Calculated properties

Task: estimate the r²SCAN on HSE06 geometries result for Ir substituting for Hf in baddeleyite-type HfO2 (charge 0, spin 1/2, about C1 symmetry, nucleus: Ir with 6 O at 1.94 to 2.13 Å, part of the defect and with the most spin) (remark: transition-metal guests' couplings missed their lab check; the orbital term is left out, and may be large; the isotropic part lacks core polarization; in a test radical the isotropic part was over 25% off the all-electron value).
Answer: anisotropic ¹⁹³Ir hyperfine constant b (A∥ = a + 2b) -16.1 MHz

Task: estimate the r²SCAN on HSE06 geometries result for Ir substituting for Zn in ZnO (charge +1, spin 1, about Cs symmetry, nucleus: Ir with 5 O at 2.01 to 2.14 Å, part of the defect and with the most spin) (remark: transition-metal guests' couplings missed their lab check; the orbital term is left out, and may be large; the isotropic part lacks core polarization; in a test radical the isotropic part was over 25% off the all-electron value).
Answer: anisotropic ¹⁹³Ir hyperfine constant b (A∥ = a + 2b) -18.8 MHz